DFT results

PrNiO<sub>3</sub> (Pnma)
functional: r²SCAN+U
wavelength (dip in reflectance): 480 nm
reflectance (dip in reflectance): 11 %

YPdPtSi<sub>2</sub> (P4/nmm)
functional: DFT (r2SCAN)
colour CIELAB (L*): 72
colour CIELAB (a*): 1
colour CIELAB (b*): 8
colour CIELAB (C*): 8

Ir2Te3 (Pbcn)
functional: DFT (r2SCAN)
resistivity times mean free path along worst axis: 371 ×10⁻¹⁶ Ω m²

Zr5SbP2 (I4/mcm)
functional: DFT (r2SCAN)
bulk modulus: 137 GPa

ZrCo<sub>4</sub>Sn (F-43m), recoil-free γ-ray resonance absorption by tin-119
functional: DFT (r2SCAN)
isomer shift against CaSnO3 or SnO2 (Sn): 1.28 mm/s
quadrupole splitting (Sn): 0.00 mm/s

Mg<sub>5</sub>Ag<sub>4</sub>Ga<sub>4</sub> (I4/m)
functional: DFT (r2SCAN)
interband ε2 (0.5 eV): 163
interband ε2 (0.75 eV): 94
interband ε2 (1 eV): 66
interband ε2 (1.25 eV): 40
interband ε2 (1.5 eV): 33
interband ε2 (2 eV): 21

Y<sub>2</sub>PdAl<sub>8</sub> (P4/mmm)
functional: DFT (r2SCAN)
mean Bader charge (Y): 1.28 e
mean Bader charge (Pd): -3.78 e
mean Bader charge (Al): 0.15 e

Nb6MnGa (Pm-3)
functional: DFT (r2SCAN)
mean Bader basin volume (Nb): 17.2 Å³
mean Bader basin volume (Mn): 16.1 Å³
mean Bader basin volume (Ga): 18.2 Å³